Calculations on RaSrCu2O4 (space group P4/mmm) with r2SCAN+U yield a volume of 14.6 Å³/atom. With DFT (r2SCAN), we obtain for Hf3Pd4Zn4 (space group Immm) a volume of 16.1 Å³/atom.